Simulation summary

r²SCAN+rVV10 predicts that P-6m2 NbN(10-10) on P42/mnm SnO2(110) (remark: this method failed a lab check: work of separation) has an ideal work of separation of 1.38 J/m².

r²SCAN+rVV10 gives a tetragonal SnO<sub>2</sub>(110)/rock-salt MgO(100) junction an ideal work of separation of 1.23 J/m², a shortest nearest-neighbor distance across the interface of 1.96 Å and a dipole-induced potential shift at the interface of 1.82 eV.

r²SCAN+rVV10 predicts that a cubic Nb<sub>3</sub>Sn(100)/cubic BeS(100) junction (remark: this method failed a lab check: work of separation) has an ideal work of separation of 1.82 J/m².

r²SCAN+rVV10 predicts that a cubic ScS(100)/hcp Lu(10-10) junction has an ideal work of separation of 1.57 J/m², a shortest nearest-neighbor distance across the interface of 2.62 Å and a contact potential across the interface of -0.94 eV.

r²SCAN+rVV10 predicts that Pm-3m PrMg(110) on Pnma GdGaO3(001) (remark: this method failed a lab check: work of separation) has an ideal work of separation of 2.54 J/m².

r²SCAN+rVV10 predicts that Ru(0001) on B2O3(01−11) (trigonal boria structure) (remark: this method failed a lab check: a work of adhesion's change between two substrates) has an ideal work of separation of 0.65 J/m², a work of adhesion (limited to the metal's work of cohesion) of 0.65 J/m² and a θ<sub>c</sub> of 143 degrees.

r²SCAN+rVV10 predicts that a tetragonal Ba<sub>2</sub>TiSi<sub>2</sub>O<sub>8</sub>(110)/orthorhombic AlGaN<sub>2</sub>(010) [wurtzite (10-10)] junction has an ideal work of separation of 1.32 J/m², a shortest nearest-neighbor distance across the interface of 1.87 Å and a dipole-induced potential shift at the interface of 0.20 eV.

r²SCAN+rVV10 gives a cubic Rb<sub>2</sub>PbCl<sub>6</sub>(111)/rhombohedral GeSb<sub>2</sub>Te<sub>4</sub>(0001) junction an ideal work of separation of 0.25 J/m², a shortest nearest-neighbor distance across the interface of 3.69 Å and a dipole-induced potential shift at the interface of 0.97 eV.

r²SCAN+rVV10 gives a tetragonal SnO<sub>2</sub>(101)/orthorhombic BeSiN<sub>2</sub>(100) junction an ideal work of separation of 3.31 J/m², a shortest nearest-neighbor distance across the interface of 1.60 Å and a dipole-induced potential shift at the interface of 0.55 eV.

r²SCAN+rVV10 gives a hexagonal AuSn(10-10)/cubic LaMg(100) junction an ideal work of separation of 2.46 J/m², a shortest nearest-neighbor distance across the interface of 2.88 Å and a contact potential across the interface of 1.83 eV.

r²SCAN+rVV10 predicts that a tetragonal TiH<sub>2</sub>(112)/monoclinic Ga<sub>2</sub>O<sub>3</sub>(100) junction (remark: this method failed a lab check: work of separation) has an ideal work of separation of 1.58 J/m².

r²SCAN+rVV10 gives a cubic RbCaF<sub>3</sub>(110)/tetragonal CuGaTe<sub>2</sub>(110) junction an ideal work of separation of 0.67 J/m², a shortest nearest-neighbor distance across the interface of 1.94 Å and a dipole-induced potential shift at the interface of -0.23 eV.